First-principles data

DFT-r2SCAN gives the orthorhombic SnCaSr(001) surface [Pnma, No. 62] (Sr-terminated, with Sn beneath) a depth of empty surface states below the conduction band minimum of 0.12 eV and a mean tensile surface stress (τ11 + τ22)/2 of -0.1 N/m.
r2SCAN+rVV10 gives the (001) facet of monoclinic SbPO4 (antimony phosphate) [P21/m, No. 11] (Sb-terminated, with 2 O beneath) a depth of empty surface states below the conduction band minimum of 0.29 eV and a mean tensile surface stress (τ11 + τ22)/2 of 0.2 N/m.